Calculations on the (10-10) surface of BaTlSb (P63mc, #186) (16.7 Å film) with PET-OMat-S (machine-learned potential) yield a surface energy of 0.5 J/m².
Calculations on the (11-20) surface of BaLa2Pt (R-3m, #166) (8.4 Å film) with PET-MAD-S 1.6 (machine-learned potential) yield a surface energy of 0.7 J/m².
With MACE-MPA-0 (machine-learned potential), we obtain for the (100) surface of Ca2CuO2Cl2 (I4/mmm, #139) (7.6 Å film) a surface energy of 0.6 J/m².
Calculations on the (100) surface of Ti2PtSi2 (P4/mbm) (6.2 Å film) with WC (remark: doubtful: it includes the strain energy of another functional's geometry) yield a surface energy of 2.3 J/m².
With HSE06, we obtain for the (101) surface of Nb4GaSb2 (I4/mcm) (8.9 Å film) (remark: doubtful: it includes the strain energy of another functional's geometry) a surface energy of 1.8 J/m².
Calculations on the (110) surface of Mg4Cu5Zn (P4/mmm) (4.4 Å film) with HSE06 (remark: doubtful: it includes the strain energy of another functional's geometry) yield a surface energy of 1.0 J/m².
With r2SCAN, we obtain for the (100) surface of baddeleyite-type TaNO (9.8 Å film) a surface energy of 1.5 J/m².
With HSE06, we obtain for the (001) surface of Pt8Te (I4/mmm, #139) (4.0 Å film) (remark: doubtful: it includes the strain energy of another functional's geometry) a surface energy of 1.7 J/m².
Calculations on the (100) surface of epsilon-Ag3Sn (Pmmn) (7.2 Å film) with LDA (remark: doubtful: it includes the strain energy of another functional's geometry) yield a surface energy of 1.0 J/m².
Calculations on the (11-20) surface of Zr3MoAl2N2 (P3m1) (7.9 Å film) with BEEF-vdW (remark: doubtful: it includes the strain energy of another functional's geometry) yield a surface energy of 1.8 J/m².
Calculations on the (010) surface of TaMoSi (Ima2) (6.0 Å film) with PBEsol yield a surface energy of 3.2 J/m².
Calculations on the (11-20) surface of CoCu6Al (R-3m, #166) (10.1 Å film) with SevenNet-l3i5 (machine-learned potential) yield a surface energy of 1.6 J/m².
Calculations on the (100) surface of BaAl2Sn2 (I4/mmm, #139) (7.0 Å film) with r2SCAN (remark: doubtful: it includes the strain energy of another functional's geometry) yield a surface energy of 0.5 J/m².
Calculations on the (11-20) surface of PtPd2Au (C2/m) (6.9 Å film) with PET-OMat-S (machine-learned potential) yield a surface energy of 1.5 J/m².
Calculations on the (001) surface of Ti2NbIn (Cmcm, #63) (4.7 Å film) with PBEsol (remark: doubtful: the cells may differ in a second way, such as a distortion that only some of them made, so their differences needn't come from the stated change) yield a surface energy of 1.8 J/m².
With mBEEF, we obtain for the (100) surface of Mg3La2Pd2 (C2/m, #12) (14.4 Å film) (remark: doubtful: it includes the strain energy of another functional's geometry) a surface energy of 1.0 J/m².